As2SSe2 [R-3m]; LDA; lowest optical phonon at the zone centre (negative if imaginary) 67.44 cm⁻¹
Pt2TiS2Se4 [P3m1], at 1 GPa; rVV10; density of states within about 0.2 eV of the Fermi level 0.284 states/eV per atom
GaRh2Ge [Fm-3m]; r²SCAN; lowest optical phonon at the zone centre (negative if imaginary) 133.2 cm⁻¹
LuO3 [Cmcm]; HSE06; volume 12 Å³/atom
ZnCaLiF6 [P312]; PET-MAD-S 1.6 (machine-learned potential); volume 12 Å³/atom
MnNb3Ta2 [R-3m]; r²SCAN; density of states within about 0.2 eV of the Fermi level 0.475 states/eV per atom
HfSnS4 [P-3m1], +1.5% biaxial strain in the (0001) plane; r2SCAN+D3(BJ); volume 23 Å³/atom
Ag2GaBSeS3 [P1]; LDA; formation energy -0.4 eV/atom